Computed values

W<sub>5</sub>Ag (#65); TPSS; density of states within about 0.2 eV of the Fermi level 0.880 states/eV per atom